First-principles data

1. monolayer MoTe₂ in contact with Ag(100): r2SCAN+rVV10 with HSE06 band edges (remark: this method failed a lab check: a barrier's change between two contacts, against spectra) electron barrier 0.46 eV, hole barrier 0.916 eV
2. InBi on SiGe(001): r2SCAN with HSE06 band edges (remark: this method failed its lab check) electron barrier 0.85 eV, hole barrier 0.19 eV